Mg2SSe [I-42d] by PBEsol => ΔEf -1.31 eV atom⁻¹